Simulation summary

Y4SnBiS2 (space group #10) by GGA-PBEsol -> lowest optical phonon at the zone centre (negative if imaginary) 64.70 cm⁻¹
Ce3FeSn (space group #221) by GGA-PBEsol -> formation energy -0.33 eV/atom
Mn2CoS2O4 (space group #8), uniaxial strain ε = -1.6% along [010] by r2SCAN+rVV10 -> lattice constant a 15.41 Å, lattice constant b 2.841 Å, lattice constant c 5.274 Å, density 4.272 g/cm³, mean distance to the nearest neighbour 1.970 Å, shortest distance from Co to its first shell of neighbours 1.888 Å
CoPdB2 (space group Pmc21) by SevenNet-l3i5 (machine-learned potential) -> formation energy -0.15 eV/atom
Si2CP4 (space group #41) by HSE -> formation energy 0.33 eV/atom
TiIr2 (space group Pnma) by PET-MAD-S 1.6 (machine-learned potential) -> shear modulus (Hill average) 130.0 GPa, Young's modulus (Hill average) 331.3 GPa, energy relative to the Cmmm structure 38.99 meV/atom, Poisson's ratio (Hill average) 0.274, longitudinal speed of sound in a polycrystal 5.043 km/s, transverse speed of sound in a polycrystal 2.813 km/s
BaCu2GaS4 (space group #121) by SevenNet-0 (machine-learned potential) (remark: without LO-TO splitting) -> highest zone-center phonon 326 cm-1
Co3PtCu (space group #160) by GGA-PBEsol -> density of states within about 0.2 eV of the Fermi level 0.934 states/eV per atom, spin polarisation near the Fermi level -65.72 %, largest spin moment on one atom 1.736 μB
TiMo3 (space group #166) by GGA-PBEsol -> density of states within about 0.2 eV of the Fermi level 0.804 states/eV per atom, mean Fermi velocity 5.325 10⁵ m/s
Pb2HgSnSe2S2 (space group #6) by HSE -> theoretical band gap 0.00 eV
C4H4O2 (space group P-1), at 1 GPa by GLLB-SC (remark: doubtful) -> electron effective mass 3.68 m_e
Fe2Co3Cu3 (space group #115), uniaxial strain ε = +2% along [110] by GGA-PBEsol -> mean transverse strain -0.611 %
BaSrYFeO6 (space group #216) by GGA-PBEsol -> magnetic moment 0.30 μB/atom
Li3NbO4 (space group #217) by G0W0+BSE -> binding energy of the lowest direct exciton 1.326 eV, energy of the lowest bright exciton 5.332 eV, onset of strong absorption (10 per μm) 5.368 eV, reflectance at 589 nm 10.57 %, refractive index at 589 nm 1.963
Li4Nb4SO7 (space group #8), (001) in-plane biaxial strain of +2.25% by GGA-PBEsol -> volume 10.6 Å³/atom
ZrTiMoN3 (space group I4mm) by WC (remark: doubtful: it includes the strain energy of another functional's geometry) -> formation energy -1.36 eV/atom